The (100) surface of Rb3O4F (I4/mmm) (4.0 Å film) was studied in r2SCAN, where its calculated band gap equals 0.00 eV.
Within AM05, orthorhombic Au<sub>5</sub>Cu<sub>6</sub>Zn (Immm) is found to have a calculated band gap of 0.00 eV.
A (010) film of Au3In2Sn (about 8 Å thick (on the ordered crystal's own axes), with Ag for the outermost In) was studied in PBEsol, where its calculated band gap equals 0.00 eV.
Within PBEsol, a (010)-cut slab of SrCaGa<sub>2</sub> (film thickness ~8 Å, plane indexed on the ordered lattice, Ba replacing the outermost Ca atoms) is found to have a calculated band gap of 0.00 eV.
Within HSE06, a (110)-oriented surface of monoclinic Sr<sub>4</sub>Mg<sub>3</sub>Zn<sub>2</sub> (C2/m) (8.5 Å thin film) is found to have a calculated band gap of 0.00 eV.
Within HISS, half-Heusler TbPtSb (remark: doubtful) is found to have a calculated band gap of 0.87 eV.
The (110) surface of Pd2Cu2Sn (C2/m) (10.1 Å film) was studied in HSE06, where its calculated band gap equals 0.00 eV.
tetragonal Mg<sub>4</sub>ZnIn<sub>5</sub> (P4/mmm) was studied in BEEF-vdW, where its calculated band gap equals 0.00 eV.
Within HSEsol+SOC, a (100)-oriented surface of monoclinic cesium tetrafluoroarsenite (C2) (11.4 Å thin film) is found to have a calculated band gap of 6.18 eV.
A (001)-cut slab of Ni<sub>2</sub>AuCu<sub>8</sub> (thickness t ≈ 11 Å (ordered-cell indices)) was studied in HSE03, where its calculated band gap equals 0.00 eV.
orthorhombic Ti<sub>5</sub>WRu<sub>6</sub> (Immm) was studied in HSE06, where its calculated band gap equals 0.00 eV.
Within HSE12s, the (11-20) surface of SrPt2Si (P6222) (4.1 Å film) is found to have a calculated band gap of 0.00 eV.
monoclinic Te<sub>4</sub>BiAs<sub>3</sub>Cl<sub>4</sub> (Cm) was studied in DD-r²SCANH, where its calculated band gap equals 1.66 eV.
Within HSE06, a (110)-oriented surface of tetragonal Au<sub>3</sub>Ag<sub>2</sub> (P4/m) (4.5 Å thin film) is found to have a calculated band gap of 0.00 eV.
A (11-20)-oriented surface of rhombohedral MgCdSTe (R3m) (6.5 Å thin film) was studied in N12, where its calculated band gap equals 1.93 eV.
A (001)-oriented surface of orthorhombic ScIrAl<sub>2</sub> (Cmcm) (14.0 Å thin film) was studied in HSE06, where its calculated band gap equals 0.00 eV.